DFT results

VO (vanadium(II) oxide) in Pmmn was studied in r²SCAN+U, where its saturation magnetization equals 0.00 T and its min(E_non-FM) − E_FM equals -329.4 meV per magnetic atom.
tetragonal ferrous chromite was studied in r²SCAN (remark: the magnetic order is undecided), where its saturation magnetization equals 0.16 T. In experiments on FeCr2O4 (spinel, Fd-3m), the saturation moment per atom is 0.12 μB.
Ca₈Ni₁₅SiO₄₀ in Pm was studied in r²SCAN+U (remark: the magnetic order is undecided), where its saturation magnetization equals 0.03 T and its min(E_non-FM) − E_FM equals -3 meV per magnetic atom.
Fe₂LaSi₂ in I4/mmm was studied in r²SCAN, where its saturation magnetization equals 0.00 T and its unsigned degree of spin polarisation at E_F equals 0.00 %.